First-principles data

PBEsol on HSE06 geometries run on α-Al2O3 (R-3c, #167), H interstitial defect (H_i), charge 0, spin 1/2, about S6 symmetry, nucleus: Al with 6 O at 1.89 to 1.97 Å and 1 H at 1.93 Å, 1.93 Å from the atom with the most spin, mean of 2 alike (remark: this charge is never the stable one) finished: ²⁷Al CQ = 0.29 MHz, atomic spin population (Voronoi partitioning) = 0.007 electrons